Q: What does vdW-DF-cx give for the (11-20) surface of RuCoNi (P3m1) (5.1 Å film)?
A: The density of states within about 0.2 eV of the Fermi level is 1.724 states/eV per atom, the spin polarisation near the Fermi level is -18.06 % and the largest spin moment on one atom is 1.673 μB.

Q: What does WC give for the (001) facet of CrB-type CaSi (11.7-Å-thick slab) (remark: doubtful)?
A: The density of states within about 0.2 eV of the Fermi level is 0.235 states/eV per atom.

Q: What does vdW-DF2 give for the (001) facet of rock-salt HfC (6.9-Å-thick slab)?
A: The density of states within about 0.2 eV of the Fermi level is 0.168 states/eV per atom.

Q: What does DFT (LDA) give for the (0001) facet of WRu3 (P6_3/mmc, no. 194) (4.3-Å-thick slab)?
A: The density of states within about 0.2 eV of the Fermi level is 1.119 states/eV per atom.

Task: estimate the DFT-PBEsol result for the (11-20) facet of TaNbCN (R3m, no. 160) (9.4-Å-thick slab).
Answer: density of states within about 0.2 eV of the Fermi level 0.453 states/eV per atom

Q: What does DFT-r2SCAN give for YCoC2 (Amm2, no. 38)?
A: The density of states within about 0.2 eV of the Fermi level is 0.362 states/eV per atom and the mean Fermi velocity is 2.344 10⁵ m/s.

Q: What does DFT (LDA) give for the (100) facet of RuB2 (Pmmn, no. 59) (10.0-Å-thick slab)?
A: The density of states within about 0.2 eV of the Fermi level is 0.296 states/eV per atom.

Q: What does DFT-r2SCAN give for a (100) film of CaPd2As2 (about 9 Å thick (on the ordered crystal's own axes), with Si for the outermost As) (remark: doubtful)?
A: The density of states within about 0.2 eV of the Fermi level is 0.559 states/eV per atom.

Task: estimate the DFT-PBEsol result for the (010) surface of TaNb2CN2 (Imm2) (4.4 Å film).
Answer: density of states within about 0.2 eV of the Fermi level 0.385 states/eV per atom

Task: estimate the r2SCAN+D3(BJ) result for a nanosheet of NbWS4 (Pmma, no. 51) (1L nanosheet).
Answer: density of states within about 0.2 eV of the Fermi level 0.404 states/eV per atom

Q: What does DFT (LDA) give for the (110) facet of KHg2 (Imma, no. 74) (8.6-Å-thick slab)?
A: The density of states within about 0.2 eV of the Fermi level is 0.391 states/eV per atom.

Q: What does DFT-PBE give for PtNiAl2 (Pmmm, no. 47)?
A: The density of states within about 0.2 eV of the Fermi level is 0.378 states/eV per atom and the mean Fermi velocity is 7.439 10⁵ m/s.

Task: estimate the DFT-PBE result for the (110) surface of TiGeSi (F222) (8.5 Å film).
Answer: density of states within about 0.2 eV of the Fermi level 0.571 states/eV per atom

Task: estimate the DFT-PBEsol result for the (110) surface of Ta (Im-3m) (11.6 Å film).
Answer: density of states within about 0.2 eV of the Fermi level 1.348 states/eV per atom

Task: estimate the DFT-PBE result for MoFe2B4 (Immm).
Answer: density of states within about 0.2 eV of the Fermi level 0.537 states/eV per atom, spin polarisation near the Fermi level -63.71 % and largest spin moment on one atom 0.774 μB

Q: What does BLYP give for the (110) surface of delta-TiH2 (Fm-3m) (6.2 Å film)?
A: The density of states within about 0.2 eV of the Fermi level is 0.657 states/eV per atom.